Calculations on CH3 on CoAl(110), Al/Co-terminated, precovered with CH3 at 6.6 nm⁻² (cell cross-section 0.91 nm^2) with rev-vdW-DF2 yield a shortest C–Co bond length between adsorbate and surface of 2.06 Å and a d_max(C-H) within the adsorbate of 1.11 Å.